Simulation summary

Task: estimate the r2SCAN result for NbCoRh (Cmcm).
Answer: shear elastic modulus 81.6 GPa, Young's modulus 217 GPa, Poisson's ratio ν 0.33, density ρ 10.1 g cm⁻³, inverse volume compressibility 209 GPa and universal anisotropy factor A$_U$ 0.55

Task: estimate the r2SCAN result for Cu$_2$ZrSn (#194).
Answer: shear elastic modulus 55.0 GPa, Young's modulus 144 GPa, Poisson's ratio ν 0.31, density ρ 8.31 g cm⁻³, inverse volume compressibility 126 GPa and universal anisotropy factor A$_U$ 0.36

Q: What does r2SCAN give for AgScSnSe3 (Cmcm)?
A: The shear elastic modulus is 20.8 GPa, the Young's modulus is 53.2 GPa, the Poisson's ratio ν is 0.28, the density ρ is 5.60 g cm⁻³, the inverse volume compressibility is 34.0 GPa and the universal anisotropy factor A$_U$ is 1.6.

Q: What does r2SCAN+rVV10 give for cubic antiperovskite Rb$_3$OBr?
A: The shear elastic modulus is 12.2 GPa, the Young's modulus is 30.6 GPa, the Poisson's ratio ν is 0.26, the density ρ is 3.66 g cm⁻³, the inverse volume compressibility is 21.1 GPa and the universal anisotropy factor A$_U$ is 1.0.

Task: estimate the r2SCAN result for lithium hexafluoroarsenate (#148).
Answer: shear elastic modulus 21.5 GPa, Young's modulus 48.8 GPa, Poisson's ratio ν 0.13, density ρ 3.53 g cm⁻³, inverse volume compressibility 20.2 GPa and universal anisotropy factor A$_U$ 0.89

Task: estimate the r2SCAN+rVV10 result for beta-copper mercury iodide.
Answer: shear elastic modulus 9.7 GPa, Young's modulus 25.7 GPa, Poisson's ratio ν 0.33, density ρ 6.18 g cm⁻³, inverse volume compressibility 24.2 GPa and universal anisotropy factor A$_U$ 1.1
Experimentally, Cu2HgI4 (I-42m) has a density of 6.116 g/cm³ (tetragonal (red)).

Task: estimate the r2SCAN result for NbSe4 (P4/mcc).
Answer: shear elastic modulus 40.1 GPa, Young's modulus 97.3 GPa, Poisson's ratio ν 0.21, density ρ 5.95 g cm⁻³, inverse volume compressibility 56.2 GPa and universal anisotropy factor A$_U$ 0.45

Task: estimate the r2SCAN+rVV10 result for Tl$_4$PbSe$_3$ (#140).
Answer: shear elastic modulus 18.4 GPa, Young's modulus 47.7 GPa, Poisson's ratio ν 0.30, density ρ 9.27 g cm⁻³, inverse volume compressibility 38.9 GPa and universal anisotropy factor A$_U$ 0.06
In the lab, Tl4PbSe3 (tetragonal, P4/ncc) shows a density of 9.067 g/cm³ (calculated from lattice parameters, X-ray).

Q: What does r2SCAN give for LaNiRhZn (R3m)?
A: The shear elastic modulus is 30.3 GPa, the Young's modulus is 79.9 GPa, the Poisson's ratio ν is 0.32, the density ρ is 7.91 g cm⁻³, the inverse volume compressibility is 72.7 GPa and the universal anisotropy factor A$_U$ is 1.5.

Task: estimate the r2SCAN+U result for SrV(AsO$_4$)$_2$ (#12).
Answer: shear elastic modulus 45.5 GPa, Young's modulus 111 GPa, Poisson's ratio ν 0.21, density ρ 4.25 g cm⁻³, inverse volume compressibility 56.7 GPa and universal anisotropy factor A$_U$ 0.89

Task: estimate the r2SCAN result for TiVWCr (#216).
Answer: shear elastic modulus 72.1 GPa, Young's modulus 191 GPa, Poisson's ratio ν 0.33, density ρ 9.70 g cm⁻³, inverse volume compressibility 185 GPa and universal anisotropy factor A$_U$ 0.35

Q: What does r2SCAN give for Sc$_6$P$_2$S (#14)?
A: The shear elastic modulus is 46.5 GPa, the Young's modulus is 117 GPa, the Poisson's ratio ν is 0.25, the density ρ is 3.36 g cm⁻³, the inverse volume compressibility is 73.9 GPa and the universal anisotropy factor A$_U$ is 1.3.